Calculated properties

At the r²SCAN level, BaCa2RhIn in P4/mmm shows a zz component of the In electric-field-gradient tensor in its principal axis system of -26.4 ×10²¹ V/m², an EFG asymmetry parameter η at the In site of 0.00, an In NQCC (absolute value) of 493 MHz and a highest zero-field quadrupole resonance frequency of the In nuclei of 82.1 MHz.
According to r²SCAN, RbK2OF in P21/m has an E_hull of 56 meV per atom, an energy of cohesion of 3.03 eV atom⁻¹ and a mass per unit volume of 2.94 g/cm³.
At the r2SCAN+U level, SrFe2(PO4)2 in P21/c shows an elastic constant C46 of 5.8 GPa.
According to r²SCAN, Ac3CuAl2O9 in P-3m1 has an in-plane (ab) hole effective mass of 1.2 m_e and a c-axis hole mass mh,c of 3.4 m_e.